Computed values

Formula	System	Functional	Remark	Quadrupole coupling C_Q of ¹¹⁵In [MHz]
non-crystalline InGaZnO4	In atom (bonded to 7 O; 2.75 Å from the defect) at interstitial H (charge +1; as a hydroxyl; nearest metals Zn at 2.2 Å, Zn at 2.4 Å, Zn at 2.7 Å, In at 2.7 Å and In at 2.9 Å)	HSE06 on r²SCAN geometries	such values missed their lab check, which had only other elements; a learned potential made the glass	-238